monoclinic Nb4CN (C2/m)
functional: DFT-r2SCAN
Drude plasma frequency: 4.86 eV
RMS Fermi velocity: 5.29 ×10⁵ m/s
bulk resistivity × electron mean free path: 12.0 ×10⁻¹⁶ Ω m²
lowest plasma frequency ω_p: 4.67 eV
max. plasma freq.: 5.15 eV
electrical resistivity times electron mean free path (ρ·λ) for transport along the best axis: 10.8 ×10⁻¹⁶ Ω m²

monoclinic Y6SnGe2Te3 (C2/m)
functional: r²SCAN+rVV10
d_NN(Y–Ge): 2.89 angstrom
d_NN(Y–Sn): 3.01 angstrom
d_NN(Y–Te): 3.09 angstrom

tetragonal Pd5AgGe (P4/mmm)
functional: DFT-r2SCAN
V_zz(Ag): 1.26 ×10²¹ V/m²
EFG asymmetry (Ag): 0.00
V_zz(Ge): -0.18 ×10²¹ V/m²
EFG asymmetry (Ge): 0.00
magnitude of the Ge quadrupole coupling constant: 0.854 MHz
highest-frequency Ge NQR line: 0.142 MHz

cubic Fr2KAuF6 (Fm-3m)
functional: DFT-HSE06
theoretical direct gap E_g^dir: 3.08 eV
theoretical electronic band gap E_g with SOC included: 2.98 eV